[LAK on r2SCAN geometries] ZnO (hexagonal, P63mc) with 6.25% Mn occupancy on the Zn site (2.6×10²¹ cm⁻³), neutral dopants arranged periodically, fixed undoped r2SCAN cell, without spin-orbit interaction (remark: not checked against measurements; the valence band edge is ill-defined): computed mean energy of the lowest majority-channel Mn d in-gap level relative to the valence band top = 0.080 eV, computed bottom of the lowest majority-spin Mn d level in the gap (above the valence band edge) = 0.01 eV, computed top of the lowest majority-spin Mn-d gap state relative to the VBM = 0.19 eV, lowest majority-spin Mn-d gap level occupancy = 100 %, share on Mn of the lowest majority-spin Mn d level in the gap = 70 %